Cs2NaLiTeSe (space group I2_12_12_1) by DFT-r2SCAN → average ε∞ 3.966, mean long-wavelength refractive index 1.992